Calculated properties

stishovite (SiO2) [P42/mnm] by PBE+D2 (remark: doubtful: it includes the strain energy of another functional's geometry) → energy relative to the C2/c structure 75.48 meV/atom